amorphous Ga-Zn-O with Ga:Zn = 1:2, Zn atom (bonded to 4 O; 3.59 Å from the defect) at an O vacancy holding one H (charge -1; as H on metal; the missing O was bonded to 1 Ga and 2 Zn; nearest metals Zn at 1.5 Å, Ga at 1.6 Å, Zn at 1.9 Å, Ga at 3.2 Å and Zn at 3.2 Å) by HSE06 on r2SCAN geometries (remark: such values missed their lab check; a learned potential made the glass; metals trap two of the electrons, and in HSE06 such forms are almost never as stable as charge +1) → ⁶⁷Zn quadrupolar coupling constant C_Q 24.2 MHz